DFT-PBEsol gives GaAl3As2BiSb (Cm) a mean atomic volume of 26 A^3/atom. DFT-r2SCAN gives Al3NAs2 (I-4m2) (P = 12 GPa) a unit-cell parameter a of 3.645 Å, a lattice parameter c of 14.45 Å, a mass density of 4.233 g/cm³, an average nearest-neighbor distance of 2.140 Å, a min. N–1NN distance of 1.960 Å and a longest N bond length in the first coordination shell of 1.960 Å. optB88-vdW gives InMg2Y3 (P4/mmm) (remark: doubtful: it includes the strain energy of another functional's geometry) a heat of formation of -0.3 eV/atom. DFT-r2SCAN gives KAuSe (Pnma) a conduction-band effective mass of 0.45 m₀. DFT-HSE06 predicts that AlYN2 (P2/m) has a theoretical electronic band gap of 1.8 eV. DFT-PBEsol gives V8SiGe3 (P422) an elastic tensor component C33 of 318.9 GPa, an elastic tensor component C44 of 109.3 GPa, a ν_VRH of 0.292, a polycrystalline P-wave velocity of 6.794 km/s, a transverse sound velocity vt of the polycrystalline aggregate of 3.682 km/s and a Debye temperature from elastic constants of 513.9 K. DFT (LDA) predicts that Ga2CaAs2O7 (R32) has a conduction-band effective mass of 1.42 m₀. DFT-HSE06 predicts that tantalum metal (Pm-3n) has an average DOS within approximately ±0.2 eV of the Fermi level of 0.418 states/eV per atom. PET-OMat-S (machine-learned potential) predicts that AgPtSr6 (Amm2) has a heat of formation of -0.3 eV/atom. vdW-DF3-opt1 predicts that Y2ScInN4 (P4/mmm) (+3% biaxial strain in the (001) plane, other dimensions held) (remark: without LO-TO splitting) has a highest-frequency Γ mode without LO–TO splitting of 482 1/cm. DFT-r2SCAN gives MgHfRuPt (F-43m) (remark: doubtful) an electron-phonon coupling parameter of 0.043 and an electronic mean free path at T = 300 K of 60.42 nm. BLYP predicts that Sn2CaTe3 (P-3m1) has a heat of formation of -0.8 eV/atom. DFT-HSE06 gives Cu2HfLa (P4/mmm) (lattice fixed to that of LaHfRh2) a minimum optical phonon frequency ω_min at the Γ point (imaginary modes negative) of 67.73 1/cm. vdW-DF-C09 gives Re2CoSn3 (Cmmm) an average DOS within approximately ±0.4 eV of the Fermi level of 0.960 states/eV per atom. SevenNet-l3i5 (machine-learned potential) predicts that SnGaBa2 (Amm2) has an incompressibility of 21 GPa. r2SCAN+rVV10 gives AgLi3Ba4Sb4 (Imm2) a heat of formation of -1.1 eV/atom. DFT (LDA) predicts that SiGe4C (P3m1) (remark: without LO-TO splitting) has a highest-frequency Γ mode without LO–TO splitting of 652 1/cm. DFT-PBEsol gives BiHgOS (C2) a mean atomic volume of 21 A^3/atom. r2SCAN+D3(BJ) gives GeInSbSe (P3m1) a reciprocal of the direction-averaged inverse hole effective mass of 0.198 m₀. DFT-r2SCAN predicts that RbCsSe (P4/nmm) has a mean atomic volume of 44 A^3/atom. PET-MAD-S 1.6 (machine-learned potential) predicts that SnHgSr (P63mc) (+1% uniaxial deformation along [0001]) has a minimum optical phonon frequency ω_min at the Γ point (imaginary modes negative) of 49.65 1/cm. OFR2 gives lithium fluorosulfonate (C2/m) ((001) biaxial strain, ε∥ = +1.5%, ε⊥ = 0) a theoretical direct band gap of 6.082 eV. r2SCAN+rVV10 predicts that Hg6S2Te3Se (P1) has a heat of formation of -0.2 eV/atom. PET-OMat-S (machine-learned potential) predicts that NiHfAs (P63/mmc) has an elastic tensor component C44 of 81.12 GPa, a ν_VRH of 0.306, a polycrystalline P-wave velocity of 4.834 km/s, a transverse sound velocity vt of the polycrystalline aggregate of 2.554 km/s and a Debye temperature from elastic constants of 338.4 K.